## BaAg2SiSTe3 (space group P1, #1), O_{S}, site fraction 1/4
HSE06 hybrid DFT results
remark: doubtful: it includes the strain energy of another functional's geometry
substitution energy: -1.84 eV